Computed values

CsYCdCl6 (P312), on the lattice of CsYCdBr6 by r²SCAN → average nearest-neighbour interatomic distance 2.812 Å, ⟨d⟩ from the Cl site to its 2 NNs 2.692 Å
VMoN2 (Pnnm), on the lattice of NbMoN2 by GGA-PBEsol → average nearest-neighbour interatomic distance 2.172 Å, ⟨d⟩ from the V site to its 6 NNs 2.183 Å
Sn4STe3 (R-3m), +2% uniaxial strain along [11-20], other dimensions held by r²SCAN → average nearest-neighbour interatomic distance 3.079 Å, shortest center-to-vertex distance in the S coordination polyhedron 2.933 Å, longest S–neighbour distance in the first coordination sphere 3.005 Å
GaBNAs (Pmc2_1), on the lattice of GaBNP by r²SCAN → average nearest-neighbour interatomic distance 1.790 Å, ⟨d⟩ from the As site to its 2 NNs 2.055 Å
Hf2ZrGa3Al6 (Fmmm), +1.6% biaxial strain in the (001) plane, other dimensions held by r²SCAN → average nearest-neighbour interatomic distance 2.750 Å, shortest center-to-vertex distance in the Al coordination polyhedron 2.749 Å, longest Al–neighbour distance in the first coordination sphere 3.025 Å
ordered Ge0.2Si0.8C (Imm2), on the lattice of SnSi4C5 by r²SCAN → average nearest-neighbour interatomic distance 1.930 Å, ⟨d⟩ from the Ge site to its 4 NNs 2.005 Å
ZrHf2SSe5 (P3m1), -1.5% uniaxial strain along [11-20], other dimensions held by r²SCAN+rVV10 → average nearest-neighbour interatomic distance 2.638 Å, shortest center-to-vertex distance in the Se coordination polyhedron 2.657 Å, longest Se–neighbour distance in the first coordination sphere 2.701 Å
BeHg3S2Se2 (Fmm2), +2% biaxial strain in the (001) plane, other dimensions held by HSE → average nearest-neighbour interatomic distance 2.351 Å, shortest center-to-vertex distance in the Be coordination polyhedron 2.123 Å, longest Be–neighbour distance in the first coordination sphere 2.321 Å